DFT results

compound	space group	case	theory	longest Si–X distance (X = first-shell neighbor) [Å]	strain along the (001) plane normal [%]
monoclinic GeSi5N8	No. 6	-4.5% biaxial strain in the (001) plane	DFT-PBE	1.759	3.186